* RuSi (Pm-3m), in biaxial tension in (100), equal strains in the plane, free along its normal: r2SCAN (remark: past the first instability in r2SCAN) normal stress σ along the in-plane [010] direction at the highest point of the stress-strain curve (σ > 0 in tension) 43.1 GPa, in-plane normal stress perpendicular to [010] at maximum stress (tension positive) 43.1 GPa, smallest ruthenium–ruthenium separation at maximum stress between atoms that were neighbours at zero strain 2.75 Å, maximum Ru-Ru distance at maximum stress among pairs that are neighbors at zero strain 3.32 Å, smallest silicon–silicon separation at maximum stress between atoms that were neighbours at zero strain 2.75 Å, maximum Si-Si distance at maximum stress among pairs that are neighbors at zero strain 3.32 Å